With r2SCAN+rVV10, we obtain for polar orthorhombic (Pca21) ZrO2 with Ce on 6.25% of the cation sites ((111) film at 0% biaxial strain, one quasi-random Zr30Ce2O64 cell) a mean Born effective charge of Ce of 5.54 e, a mean Born effective charge of Zr of 5.41 e and a mean Born effective charge of O of -2.71 e.

With r2SCAN+rVV10, we obtain for monoclinic (P21/c) HfO2 with Ce on 12.5% of the cation sites, with the dopants filling adjacent cation planes in turn, normal to the polar phase's a axis (stress-free, Hf28Ce4O64 cell) a mean Born effective charge of Ce of 5.46 e, a mean Born effective charge of Hf of 5.20 e and a mean Born effective charge of O of -2.62 e.

Calculations on polar orthorhombic (Pca21) Hf₀.₅Zr₀.₅O₂ with Ce on 12.5% of the cation sites ((111) thin film under +2% biaxial strain, one quasirandom Hf₁₄Zr₁₄Ce₄O₆₄ supercell) with r2SCAN+rVV10 yield a mean Born effective charge of Ce of 5.49 e, a mean Born effective charge of Hf of 5.31 e, a mean Born effective charge of Zr of 5.38 e and a mean Born effective charge of O of -2.68 e.

Calculations on monoclinic Hf₀.₅Zr₀.₅O₂, space group P21/c, with Ce substituted on 6.25% of the cation sublattice (epitaxially strained to the (111) plane of the polar phase at +3% biaxial strain, in its own lowest-energy orientation, single Hf₁₅Zr₁₅Ce₂O₆₄ SQS) with r2SCAN+rVV10 yield a mean Born effective charge of Ce of 5.56 e, a mean Born effective charge of Hf of 5.23 e, a mean Born effective charge of Zr of 5.29 e and a mean Born effective charge of O of -2.64 e.

With r2SCAN+rVV10, we obtain for monoclinic ZrO₂, space group P21/c, with Ce substituted on 3.12% of the cation sublattice (zero stress, one Zr₃₁CeO₆₄ special quasirandom structure (SQS)) a mean Born effective charge of Ce of 5.52 e, a mean Born effective charge of Zr of 5.32 e and a mean Born effective charge of O of -2.66 e.

With r2SCAN+rVV10, we obtain for monoclinic (P21/c) Hf0.5Zr0.5O2 with Ce on 6.25% of the cation sites (stress-free, one quasi-random Hf15Zr15Ce2O64 cell) a mean Born effective charge of Ce of 5.49 e, a mean Born effective charge of Hf of 5.22 e, a mean Born effective charge of Zr of 5.28 e and a mean Born effective charge of O of -2.63 e.

With r2SCAN+rVV10, we obtain for polar orthorhombic (Pca21) HfO2 with Ce on 6.25% of the cation sites ((111) film at -1% biaxial strain, one quasi-random Hf30Ce2O64 cell) a mean Born effective charge of Ce of 5.48 e, a mean Born effective charge of Hf of 5.24 e and a mean Born effective charge of O of -2.63 e.

Calculations on monoclinic HfO₂, space group P21/c, with Ce substituted on 9.38% of the cation sublattice (zero stress, one Hf₂₉Ce₃O₆₄ special quasirandom structure (SQS)) with r2SCAN+rVV10 yield a mean Born effective charge of Ce of 5.46 e, a mean Born effective charge of Hf of 5.19 e and a mean Born effective charge of O of -2.61 e.

With r2SCAN+rVV10, we obtain for polar orthorhombic (Pca21) ZrO₂ with Ce on 12.5% of the cation sites ((001) thin film under +2% biaxial strain, one quasirandom Zr₂₈Ce₄O₆₄ supercell) a mean Born effective charge of Ce of 5.54 e, a mean Born effective charge of Zr of 5.43 e and a mean Born effective charge of O of -2.72 e.